According to PBE, the (001) facet of C54 titanium disilicide [Fddd] (10.7 Å film) has a surface energy of 1.90 J/m².
According to PBE, an As_Se center in a sheet of ordered AlSe0.5S0.5 (1 in 9) has a largest spin moment on one atom of 0.591 μB.
At the optB88-vdW level, a V_Mo^{0} center in hexagonal TiMoSe4 [P-6m2] (24-atom cell) shows a density of states within about 0.4 eV of the Fermi level of 0.604 states/eV per atom.
According to r2SCAN, a Zr_Hf center (site 1 of 3) in tetragonal Hf5TiN6 [P4/mmm] (10% Zr) has a density of states within about 0.4 eV of the Fermi level of 0.320 states/eV per atom.
At the revPBE level, orthorhombic TiWO5 [Pmn2_1] (remark: doubtful: it includes the strain energy of another functional's geometry) shows a formation energy of -2.37 eV per atom.
At the r2SCAN level, Si substituting for Sb (site 1 of 8) in GaAlSb2 [Cm] (6.25% Si) shows a lattice constant a of 14.37 Å, a lattice constant b of 4.324 Å, a lattice constant c of 15.02 Å, a mean distance from the doped site to its 4 nearest neighbours of 2.442 Å and a change in volume per atom of -1.680 %.
At the PBE level, the (010) facet of orthorhombic NbSn2 [Fddd] (9.8 Å film) (remark: doubtful: it includes the strain energy of another functional's geometry) shows a surface energy of 1.08 J/m².
According to r2SCAN+D3(BJ)-ATM, NbW3S4Te4 [R3m] (remark: doubtful) has a density of states within about 0.4 eV of the Fermi level of 0.266 states/eV per atom.